Relaxed structures from a DFT study of interstitial F near the interface of amorphous Al2O3 on amorphous InGaZnO4

They can include metastable forms and reference structures, such as a clean host or a free molecule. Learned potentials proposed many of the starting structures, and made any amorphous part.

A periodic cell (Al104FGa40In40O316Zn40, net moment 1 μB), relaxed in HSE06:
541
Lattice="11 11 0 -11 11 0 0 0 25.6374" pbc="T T T"
O -3.423 9.46 0.237
O 7.577 9.468 0.214
O 0.261 9.909 0.244
O 0.255 20.899 0.213
Ga -2.7 3.739 0.289
Ga -2.703 14.748 0.315
In 2.584 3.948 0.49
In 2.584 14.962 0.49
O -5.301 7.196 0.641
O 5.705 7.198 0.645
Zn -4.131 11.213 0.635
Zn 6.902 11.233 0.632
Zn -7.462 11.54 0.665
Zn 3.542 11.55 0.66
In -1.595 20.067 1.045
Ga -5.311 5.317 1.068
O -2.006 5.311 1.052
In -0.037 6.123 1.139
In -7.42 7.53 1.061
In 3.582 7.517 1.054
O 1.395 7.705 1.108
In -1.595 9.074 1.075
Ga -5.311 16.309 1.07
O -2.02 16.323 1.085
In -0.049 17.13 1.124
O 1.387 18.703 1.097
O -5.153 14.215 1.18
O 5.837 14.227 1.163
O 3.837 5.399 1.276
O 3.837 16.407 1.291
O -1.933 2.675 1.613
Zn -0.02 2.873 1.604
O -7.666 9.793 1.572
O 3.347 9.813 1.577
O -7.942 13.205 1.634
O 3.066 13.213 1.63
O -1.927 13.681 1.63
Zn -0.017 13.89 1.627
O 0.378 0.944 1.713
O 0.384 11.959 1.745
Zn -9.544 9.635 1.805
Zn 1.471 9.635 1.822
O 0.924 4.454 2.174
O 0.918 15.484 2.179
O -5.245 11.281 2.275
O 5.821 11.29 2.312
O -1.334 7.506 2.52
O 8.819 10.545 2.496
O -1.317 18.525 2.514
O -2.165 10.52 2.57
Ga -5.178 13.081 2.567
Ga 5.817 13.11 2.557
O -4.598 5.576 2.854
Zn -2.55 5.769 2.903
O -4.614 16.559 2.858
Zn -2.54 16.782 2.942
O -6.659 7.716 3.077
O 4.302 7.702 3.061
Ga -0.598 11.282 3.13
Ga 10.383 11.281 3.09
In -6.686 9.892 3.437
Ga -8.124 13.011 3.434
Ga 2.865 13.016 3.427
Zn -2.14 2.85 3.525
O 0.436 9.698 3.495
In 4.285 9.875 3.456
Zn -2.145 13.818 3.543
O 0.433 20.721 3.49
O 1.099 6.693 3.679
O 1.111 17.724 3.723
O -3.833 12.992 3.829
O 7.162 13.05 3.821
Ga -0.23 7.938 3.943
O -6.369 13.652 3.892
O 4.617 13.667 3.878
Ga -0.221 18.97 3.94
Ga 1.38 4.853 3.953
Zn -5.969 15.653 3.997
Zn 5.026 15.684 3.978
Ga 1.37 15.877 3.963
In 7.394 10.904 4.129
O -8.067 11.339 4.128
O 2.922 11.344 4.131
O -1.708 4.551 4.254
Zn 2.902 7.107 4.263
In 6.024 7.321 4.264
In -4.94 7.358 4.314
In -3.527 10.897 4.252
O 1.656 14.007 4.342
O -1.687 15.517 4.271
Zn 2.937 18.116 4.277
O 1.667 2.992 4.359
O -4.934 9.421 4.413
O 6.044 9.379 4.395
O -0.879 1.447 4.489
O -0.884 12.428 4.54
O 3.242 5.171 4.562
O 3.235 16.171 4.559
Zn -9.364 10.169 5.037
Zn 1.63 10.153 5.03
O -3.091 17.887 4.976
O -3.088 6.935 5.084
O -7.998 8.832 5.133
O 3.008 8.819 5.13
O 8.749 10.07 5.513
Ga -5.256 13.387 5.525
Ga 5.742 13.4 5.491
O -4.784 15.19 5.54
O 6.186 15.21 5.53
Zn 0.133 13.914 5.633
Zn 0.158 2.934 5.675
O -0.326 8.077 5.729
O -2.207 10.094 5.677
O -0.37 19.112 5.734
O 0.879 4.891 5.869
O 0.873 15.899 5.892
In -2.737 5.021 5.964
O -4.324 11.915 6.035
O 6.612 11.875 5.954
In -2.738 16.006 5.956
O -5.946 6.842 6.12
O 5.105 6.831 6.124
In 2.81 4.035 6.368
In 2.817 15.022 6.35
In 9.778 11.527 6.506
In -2.355 19.217 6.53
O -6.834 13.333 6.58
O 4.177 13.311 6.582
Zn 0.319 6.519 6.723
In -2.254 8.222 6.68
O -10.178 10.727 6.727
O 0.891 10.719 6.742
In -1.167 11.511 6.707
Zn 0.313 17.555 6.706
In -7.093 8.328 6.935
In 3.909 8.282 6.935
O -1.236 2.586 7.052
Zn -8.215 11.944 7.094
Zn 2.786 11.912 7.095
O 1.533 13.509 7.14
O -1.232 13.602 7.088
O 1.522 2.527 7.189
O -6.794 10.42 7.288
O 4.193 10.383 7.306
Zn -5.353 5.392 7.368
O -1.557 6.246 7.381
Zn -5.341 16.404 7.407
O -1.593 17.329 7.353
O 1.806 7.658 7.602
O 1.74 18.72 7.628
In 6.415 10.81 7.683
O -3.556 4.417 7.793
O -3.92 8.818 7.847
O 7.087 8.798 7.817
In -4.515 10.841 7.761
O -3.527 15.462 7.812
Ga 0.872 9.264 7.903
Ga 0.829 20.326 7.949
O 4.006 4.509 8
O 4.002 15.481 8.004
O 8.476 11.404 8.19
O -2.496 11.454 8.39
O -0.83 8.903 8.486
In 8.111 13.539 8.521
Ga 4.45 13.703 8.539
In -2.9 13.602 8.558
Ga -6.581 13.74 8.562
O -4.91 12.93 8.67
O 6.109 12.871 8.672
In 0.287 14.01 8.737
In 0.252 3.009 8.808
O -0.82 20.101 8.776
Zn -2.421 5.497 9.023
O 4.234 8.317 9.031
O -6.77 8.358 9.035
Zn -2.42 16.589 9.007
O -7.648 12.194 9.107
O 3.366 12.165 9.126
Ga 3.914 10.203 9.194
Ga -7.066 10.27 9.162
O -5.062 6.126 9.259
O 5.955 6.107 9.313
O -8.972 9.806 9.34
O 2 9.752 9.352
O 0.023 12.07 9.446
O -0.018 1.103 9.593
Zn 2.266 7.577 9.581
O -1.447 14.885 9.637
Zn 2.323 18.698 9.599
O -1.556 3.774 9.653
In 6.317 8.143 9.663
In -4.681 8.151 9.667
O -5.286 10.424 9.83
O 5.726 10.367 9.802
O 1.652 3.919 10.013
Ga -1.014 7.965 10.084
In 9.416 10.899 10.064
Zn -9.299 11.534 10.138
Zn 1.702 11.512 10.128
O 1.654 14.818 10.053
O -2.652 7.067 10.23
Ga 4.748 16.29 10.344
O -2.626 18.073 10.288
Ga -0.968 18.933 10.261
Ga 4.718 5.305 10.402
O 0.478 6.969 10.418
In -1.581 11.274 10.421
O 4.551 14.436 10.366
O -6.501 14.45 10.392
O 0.572 17.997 10.441
Zn 6.162 12.213 10.573
Zn -4.9 12.342 10.583
O 8.105 12.463 10.618
O -2.977 12.804 10.662
O 3.24 17.408 10.744
O 3.237 6.439 10.773
Ga 2.838 3.049 11.205
Ga 2.934 13.988 11.186
O -1.244 9.428 11.279
In 1.35 16.368 11.476
O -1.163 20.358 11.467
In 1.141 5.336 11.603
In -1.801 2.821 11.748
O -8.821 12.426 11.729
O 2.182 12.426 11.733
In -1.703 14.174 11.677
O -7.685 9.253 11.881
O 3.386 9.385 11.871
O -5.543 5.926 12.019
Zn -3.402 6.263 11.973
Ga -6.777 7.485 12.019
Ga 4.227 7.526 12.006
O -5.13 8.483 11.957
O 5.902 8.484 11.994
Zn -3.474 17.317 12.048
O 5.429 5.939 12.069
O -5.868 12.173 12.207
O 5.244 12.223 12.248
O -0.046 3.656 12.268
O -2.891 4.495 12.398
Zn -6.082 10.292 12.372
Zn 5.008 10.327 12.438
O -0.829 12.279 12.43
O 2.789 4.29 12.526
O -0.14 15.313 12.46
O 2.851 15.258 12.5
O -2.997 15.531 12.461
O -0.897 1.053 12.803
Ga 0.926 1.226 13.048
Ga -1.204 8.934 13.069
Ga 0.941 12.294 13.068
O -2.701 7.785 13.187
Ga 2.268 9.12 13.333
O -2.714 18.756 13.292
Ga -1.165 19.865 13.279
O 0.526 8.286 13.424
Ga -8.768 8.979 13.382
Zn 4.386 15.886 13.412
Zn 4.307 4.905 13.457
O 3.235 7.366 13.518
O 0.514 5.617 13.63
O 3.265 18.283 13.568
O 0.533 19.001 13.624
Ga -4.309 8.467 13.747
Ga -5.178 12.96 13.67
Ga 5.945 13.016 13.717
O -3.338 13.09 13.742
Ga 6.682 8.442 13.838
O 7.787 13.157 13.806
O -9.543 10.648 13.865
O 1.461 10.764 13.916
O -4.756 10.207 14.049
O -5.237 14.755 14.007
O 5.879 14.827 14.038
Al -3.23 4.035 14.067
Al 0.068 3.972 14.06
O 6.239 10.198 14.104
Al -3.394 14.969 14.086
Al -0.107 15.129 14.218
O 0.999 2.482 14.338
O 0.774 13.547 14.366
F -1.097 16.844 14.438
O -1.504 10.047 14.503
Al 0.606 6.975 14.645
O 1.252 16.241 14.661
O -1.556 3.785 14.839
O 9.55 9.881 14.762
In 9.312 12.01 14.812
In -1.774 12.175 14.796
O -1.702 14.506 14.905
O -3.509 5.581 15.019
O 3.057 9.239 15.104
O -7.816 9.286 15.067
O -3.604 16.5 15.073
Al 0.667 17.925 15.076
O -5.246 7.622 15.196
O 5.692 7.594 15.232
Al 3.605 7.507 15.333
O 4.177 16.714 15.329
O 4.09 5.699 15.354
Al -7.24 7.585 15.363
O -5.735 12.415 15.383
O 5.299 12.45 15.397
O -0.848 7.282 15.573
Al -9.033 10.457 15.599
O 1.933 6.765 15.732
Al 1.896 10.433 15.669
Al -4.808 10.938 15.655
Al 6.168 10.929 15.711
O 3.057 3.402 15.841
Al -5.132 5.668 15.806
O 3.017 14.397 15.825
Al -5.213 16.705 15.864
Al -2.195 17.417 15.874
Al -1.218 9.032 15.967
Al 2.577 16.114 15.985
Al 1.41 2.513 16.084
O 0.661 4.257 16.062
Al 2.433 5.048 16.089
Al -2.393 6.521 16.088
Al 1.346 13.502 16.106
O 2.145 17.994 16.059
O -3.179 11.329 16.235
O 7.813 11.305 16.246
O -0.612 18.312 16.195
O -2.842 19.139 16.247
O -2.84 8.307 16.331
O -8.726 11.996 16.299
O 2.208 12.001 16.294
O 0.404 9.681 16.384
Al -6.422 13.749 16.408
Al 4.559 13.768 16.419
O 0.451 15.172 16.351
Al -1.155 20.003 16.366
O 0.549 20.73 16.39
O -0.463 1.868 16.479
O -0.517 12.815 16.562
Al -1.167 3.577 16.653
O 5.522 9.721 16.801
O -5.438 9.777 16.788
Al -1.365 14.453 16.771
O -5.298 15.089 16.767
O 5.739 15.104 16.782
Al -4.515 8.225 16.937
Al 6.527 8.172 16.921
O -2.055 5.144 17.189
O 8.079 13.814 17.234
O -2.137 16.106 17.157
O -4.278 6.394 17.321
O -6.864 7.703 17.324
O 3.899 7.667 17.279
O -3.031 13.787 17.336
O -4.48 17.366 17.431
Al -3.709 4.322 17.618
Al -3.787 15.37 17.626
O -8.202 10.191 17.744
O 2.694 10.162 17.675
Al 4.161 9.303 17.831
Al -3.139 12.115 17.823
Al 7.886 12.169 17.782
O 2.524 16.193 17.785
O 2.494 5.214 17.857
Al -6.739 9.353 17.884
O -6.693 12.94 17.942
O 4.255 12.938 17.927
O 1.543 2.577 18.056
Al 0.938 9.577 18.097
Al 2.6 12.044 18.149
Al -8.339 12.068 18.145
O 1.504 13.57 18.061
Al 1.072 20.622 18.065
Al 2.706 17.912 18.153
Al 2.708 6.874 18.342
O -0.896 20.135 18.398
O -0.671 3.52 18.491
O -0.752 14.484 18.541
Al -0.112 1.792 18.619
O 1.356 7.947 18.571
O -0.811 9.094 18.634
O 6.462 11.553 18.632
Al 1.144 15.316 18.571
O 1.357 18.985 18.567
Al 1.148 4.301 18.653
O -4.276 8.49 18.72
O 6.762 8.507 18.697
O -4.545 11.495 18.683
O 9.316 11.834 18.75
Al -0.144 12.774 18.661
O -10.134 11.207 18.831
O 0.857 11.203 18.842
O -1.71 11.796 18.797
O 0.12 5.747 18.928
O 0.102 16.736 18.856
Al -3.798 6.782 19.145
Al -3.813 17.784 19.141
Al -1.542 5.048 19.213
Al -1.568 16.055 19.19
Al -0.322 18.433 19.181
O -3.544 4.749 19.323
O -2.063 6.828 19.323
Al -0.314 7.44 19.3
O -3.557 15.765 19.34
O -2.068 17.841 19.282
Al -5.884 12.518 19.493
Al 5.09 12.515 19.463
O 4.539 9.346 19.612
Al 9.47 10.308 19.613
O -6.441 9.37 19.663
Al -1.534 10.295 19.698
Al -4.626 9.953 19.836
Al 6.37 9.971 19.769
O 3.431 17.759 19.836
O 3.462 6.736 19.941
O -7.663 11.913 19.901
O 3.322 11.877 19.879
O 1.891 4.237 20.345
O -5.071 6.387 20.325
O 1.862 15.237 20.289
O 0.447 1.92 20.438
O 5.955 6.407 20.381
O 5.958 13.814 20.438
O -3.019 10.157 20.542
O 7.987 10.189 20.481
O 0.439 12.909 20.454
O -5.008 13.809 20.465
Al -6.191 7.756 20.696
Al 4.839 7.773 20.733
Al -10.034 11.203 20.705
Al 0.96 11.2 20.736
O -8.93 9.771 20.842
Al -4.841 15.635 20.799
Al 6.123 15.633 20.778
O -1.245 4.706 20.946
O 2.051 9.756 20.855
Al -7.25 10.494 20.947
Al 3.742 10.466 20.94
O -5.44 11.367 20.914
O 5.555 11.363 20.865
O -1.258 15.734 20.921
O 0.068 18.508 20.929
O 0.089 7.476 21.026
Al 2.923 16.498 20.956
O -0.555 21.345 21.037
Al 2.952 5.476 21.058
O -0.57 10.384 21.118
O 6.186 8.812 21.435
Al 1.285 14.024 21.449
Al 1.303 2.997 21.47
O -4.817 8.769 21.462
O 4.373 4.573 21.648
O 4.341 15.6 21.602
Al 0.017 16.818 21.746
Al 1.639 19.168 21.715
Al 0.051 5.775 21.813
Al 1.648 8.174 21.779
Al -4.398 12.669 21.828
Al 6.571 12.679 21.8
O -7.409 8.195 21.98
O 3.612 8.253 21.999
O 1.824 6.286 22.145
Al 7.579 9.639 22.107
O 1.784 17.281 22.064
Al -3.427 9.601 22.162
O 8.238 13.35 22.229
O -3.834 4.863 22.291
O -2.734 13.346 22.258
O -3.809 15.852 22.314
Al -2.154 4.197 22.382
Al -2.114 15.207 22.389
O -10.024 11.461 22.519
O 0.994 11.466 22.546
O -8.316 13.444 22.505
O 2.67 13.479 22.493
O 0.449 3.983 22.625
O 0.392 14.969 22.611
O 3.853 10.949 22.745
O -7.16 10.915 22.757
Al -0.409 21.227 22.838
Al -0.4 10.246 22.893
Al -6.862 14.359 22.916
Al 4.12 14.402 22.896
O -1.951 9.073 23.009
O 9.04 9.083 22.96
O -4.015 11.099 23.017
O 6.979 11.122 22.988
O -1.217 5.934 23.094
O -5.393 13.397 23.131
O 5.587 13.423 23.107
O -1.219 16.96 23.057
O 0.743 19.837 23.241
O 0.755 8.856 23.283
Al -8.556 11.84 23.299
Al 2.459 11.875 23.303
O -5.976 6.441 23.619
O 5.039 6.463 23.609
Al -6.859 7.907 23.609
Al 4.147 7.923 23.625
Al -4.427 5.761 23.708
Al -5.664 10.834 23.712
Al 5.339 10.844 23.712
Al -4.42 16.759 23.714
Al -1.725 18.473 23.739
Al -1.717 7.458 23.768
Al 8.68 12.714 23.84
Al -2.299 12.734 23.876
O -1.698 3.534 24.175
O -3.42 7.162 24.186
O -5.636 9.126 24.228
O 5.365 9.141 24.232
O -1.013 11.534 24.194
O 9.971 11.519 24.151
O -1.692 14.553 24.211
O -3.416 18.166 24.184
Al 0.089 3.92 24.312
Al 0.101 14.917 24.312
O -6.942 14.475 24.681
O 4.049 14.493 24.668
O 2.828 19.055 24.746
O 2.832 8.06 24.757
Al 1.04 8.398 25.012
O -8.876 11.525 24.957
O 2.134 11.54 24.962
Al -5.289 13.645 25.022
Al 5.703 13.663 25.002
Al 1.039 19.389 24.983
O -4.309 4.61 25.095
O -4.312 15.616 25.111
O 1 5.109 25.212
O -0.735 7.662 25.235
Al -4.444 8.219 25.184
Al 6.555 8.221 25.179
O -5.823 11.811 25.197
O 5.186 11.823 25.198
O -3.503 12.958 25.18
O 7.493 12.96 25.159
O 1.004 16.12 25.201
O -0.74 18.66 25.208
O 0.541 2.551 25.317
O 0.56 13.566 25.34
Al 0.413 0.729 25.477
Al 0.429 11.742 25.506
